Computed values

Sc2Se3 [Fddd] / r²SCAN / bulk modulus B0 52 GPa
CsCl-type LuAu / r²SCAN / bulk modulus B0 106 GPa